Calculated properties

compound & symmetry & system & method & remark & formation energy E_f [eV] \\
\hline
orthorhombic Ti₂Ta₂NbVC₆ & Amm2 & neutral C vacancy (site 5 of 6), 24-atom supercell, elemental reference states & PET-OMat-S (machine-learned potential) & - & 0.41 \\
tetragonal ZrAl₃ & - & neutral Al vacancy (site 1 of 3), 40-site supercell, μ_Al at the Al-rich limit & LDA & doubtful: it includes the strain energy of another functional's geometry & 2.15 \\
InGa2AlO6 & R3 & neutral Al-on-Ga antisite (site 1 of 2), 40-atom cell, from the pure elements & PET-OMat-S (machine-learned potential) & - & -2.79 \\
trigonal Hf₂ZrCN₂ & P3̄m1 & neutral O interstitial, 24-atom supercell, elemental reference states & GGA-PBEsol & - & -0.41 \\
trigonal TiNb₃Al₂C₂ & P3m1 & neutral Ti vacancy, 32-atom supercell, elemental reference states & GGA-PBE & - & 4.81 \\
hexagonal CaGaGe & P6₃/mmc & neutral Ge vacancy, 36-atom supercell, elemental reference states & PBE+D3 & doubtful: it includes the strain energy of another functional's geometry & 1.54 \\
monoclinic ordered Mg₀.₅Zn₀.₅O & C2/m & neutral O vacancy (next to 4 Mg and 2 Zn), 24-atom supercell, elemental reference states & r2SCAN+D4 & doubtful: it includes the strain energy of another functional's geometry & 6.23 \\
trigonal TiTaNbC₃ & P3m1 & neutral Ti antisite on the Nb site, 24-atom supercell, elemental reference states & MS2 & doubtful: it includes the strain energy of another functional's geometry & -0.98 \\